HfZrTiPtS8 (space group P2/m, no. 10)
functional: r²SCAN+D3(BJ)
remark: doubtful: the cell and its end members may not have kept one structure
energy of mixing ΔE_mix (reference states: Zr2TiPtS8 and Hf2TiPtS8, both in space group P2/m): 0.301 meV per atom